formula	symmetry	system	theory	remark	result
tetragonal Ru₂MoSi	P4/mmm	-	r2SCAN	-	formation energy per atom -0.38 eV/atom
tetragonal barium triselenide	P4/mbm	-	optB86b-vdW	doubtful	CBM effective mass 0.23 m₀
monoclinic InTl₃Ba₄Sb₄	Cm	-	LDA	doubtful: it includes the strain energy of another functional's geometry	formation energy per atom -0.68 eV/atom
pyrite-type GeN₂	-	+1.5% biaxial strain in the (001) plane, other dimensions held	r2SCAN	-	lowest zone-center optical phonon frequency (negative if imaginary) 216.9 1/cm; average ε∞ 6.997; static refractive index n(0) averaged over directions 2.645
Nb2Pd	Fmmm	-1% biaxial strain in the (100) plane	r2SCAN	-	lowest zone-center optical phonon frequency (negative if imaginary) 94.71 1/cm
trigonal ScLaN₂	P3m1	-	PET-OMat-S (machine-learned potential)	-	formation energy per atom -1.50 eV/atom
tetragonal Al₅CoY	P4/mmm	-	MACE-MPA-0 (machine-learned potential)	-	atomic volume 17.2 A^3/atom
rhombohedral Ga₄Ir₂Sc	R-3m	-	LDA	doubtful: it includes the strain energy of another functional's geometry	formation energy per atom -0.62 eV/atom